{"formula": "Si(100)-(2×1), with one H on each dimer atom", "case": "reaction AcOH → C2H4O2* (in which the surface's Si-Si bond parts; AcOH = acetic acid), 1.18 nm² cell", "xc": "HSE06-D3(BJ)//r2SCAN+rVV10", "remark": "not checked against measurements", "reaction energy (from the separated reactants to the adsorbed products, with the surface annealed) [eV]": -0.61}
{"formula": "amorphous InGaZnO4 cooled from the melt at 270 K/ps", "case": "O atom (neighbours Ga at 1.82 Å (which has 4 O), Ga at 1.87 Å (5 O), In at 2.17 Å (6 O)), sample from quench run 2, no defects, structurally rearranged to lower energy, line broadening of 1 eV, absolute energy scale set by the measured peak of ZnO", "xc": "LAK with a full core hole on r2SCAN geometries", "remark": "such values missed their lab check; a learned potential made the glass", "onset of the O K-edge absorption (where the cross-section reaches 0.25 Mb) [eV]": 532.36, "centroid of the O K-edge absorption (over 528 to 548 eV) [eV]": 538.38, "peak energy of the O K-edge absorption (the only peak) [eV]": 535.2}
{"formula": "Cl substituting for Si at the coincidence interface of B20 CoSi(001) with bcc Ta(110)", "case": "one solute atom per 1.15 nm², matched at 6:15 surface cells, rotated by 1°, Ta strained by 2.7% and -3.2%", "xc": "RPBE", "remark": "the same calculation in r2SCAN missed its lab check; an idealized interface, with no sites tried inside the Ta; the interface was relaxed in a higher electronic state; the host has moments that may be an artifact; the conductor would break within itself first", "Rice-Wang change in the work of separation per solute atom (negative if embrittling) (solute on the CoSi fracture surface) [eV]": -2.46}
{"formula": "monoclinic (P21/c) ZrO2 with Si on 12.5% of the cation sites, with the dopants filling adjacent cation planes in turn, normal to the polar phase's a axis", "case": "stress-free, Zr28Si4O64 cell", "xc": "HSE06 on r2SCAN+rVV10 geometries", "remark": "not checked against measurements", "highest filled level relative to the polar Pca21 phase's (aligned at the anions) [eV]": 0.12, "lowest empty level relative to the polar Pca21 phase's (aligned at the anions) [eV]": -0.03}
{"formula": "the gas-phase dissociation nBuSH → CH2CH2SH + C2H5", "case": "parent molecule: 1-butanethiol", "xc": "CCSD(T)//ωB97X-D3(BJ)", "remark": "not checked against measurements", "bond dissociation energy at 0 K [eV]": 3.70}
{"formula": "initially bare (110)-oriented rutile TiO2 after a surface uptake of 7.8 × 10¹⁴ HF/cm²", "case": "periodic surface cell, 1.15 nm² in area", "xc": "r2SCAN+rVV10", "remark": "a rebuilt layer, which a real surface needn't reach; sensitive to the slab's thickness", "number of broken back bonds in the cell": 6}
{"formula": "monoclinic zirconium oxide", "case": "zirconium self-interstitial (Zr(i)), charge +1, spin 1/2, about C1 symmetry, nucleus: O with 4 Zr at 2.13 to 2.28 Å, 3.41 Å from the atom with the most spin", "xc": "r2SCAN on HSE06 geometries", "quadrupole coupling eQVzz/h of ¹⁷O [MHz]": -0.88, "net spin on the atom (in its Voronoi cell) [electrons]": 0.038}
{"formula": "single gas-phase pair of neutral Ni and Sr atoms", "case": "lowest electronic state found, head-on collision, vs. center-of-mass energy", "xc": "scalar-relativistic ωB97M-V", "remark": "not checked against measurements", "distance of closest approach (at 1000 eV) [Å]": 0.593, "distance of closest approach (at 3000 eV) [Å]": 0.4121}
{"formula": "dissociation of gaseous GeF2Cl2⁺ into GeFCl2 and F⁺", "xc": "ωB97M-V//ωB97X-D3(BJ)", "remark": "not checked against measurements", "dissociation energy at 0 K [eV]": 10.47}
{"formula": "fragmentation of adsorbed RuCl(CO) into RuCl and CO adspecies on Al-terminated RuAl(100)", "xc": "rev-vdW-DF2", "remark": "this method puts whole depositions too far uphill", "reaction energy (each species adsorbed separately) [eV]": 1.24}
{"formula": "a-In-Zn-O (In:Zn = 2:1) containing an H_i defect", "xc": "HSE06 (relaxed in HSE06)", "remark": "a learned potential made the glass; not checked against measurements", "standard deviation over sites of the lowest single-hop barrier (charge +1, the proton moves to another O) [eV]": 0.31}
{"formula": "elementary step CH3CH2CH3* + * → CH3CH2CH2* + H* on Mo(110)", "xc": "harmonic transition-state theory on optB88-vdW//rev-vdW-DF2", "remark": "the same calculation in rev-vdW-DF2 missed its lab check on barriers", "log10 of the forward rate constant in s⁻¹ (200 °C)": 4.3, "log10 of the forward rate constant in s⁻¹ (300 °C)": 5.6, "log10 of the forward rate constant in s⁻¹ (400 °C)": 6.5, "log10 of the backward rate constant in s⁻¹ (300 °C, per site at unit coverages)": 0.8, "log10 of the reaction probability per collision from the gas (300 °C)": -5.9}